DFT results

[r²SCAN+rVV10] polar orthorhombic (Pca21) ZrO2 with La on 6.25% of the cation sites, Sc on 6.25% of the cation sites and compensating vacancies on 3.12% of the O sites, stress-free, one quasi-random Zr28La2Sc2O62 cell, single domain, axis 1 the long one and 3 along the polarization as counted from fluorite (remark: a more distorted form of the stress-free polar phase is lower): clamped-ion piezoelectric coefficient e33 = 0.55 C/m², internal-strain contribution to the piezoelectric constant e33 = -2.00 C/m², C33 (clamped-ion) = 406 GPa
[r²SCAN+rVV10] polar orthorhombic (Pca21) Hf0.75Zr0.25O2 with Ba on 6.25% of the cation sites and compensating vacancies on 3.12% of the O sites, stress-free, one quasi-random Hf23Zr7Ba2O62 cell, single domain, axis 1 the long one and 3 along the polarization as counted from fluorite: clamped-ion piezoelectric coefficient e33 = 0.54 C/m², internal-strain contribution to the piezoelectric constant e33 = -2.07 C/m², C33 (clamped-ion) = 413 GPa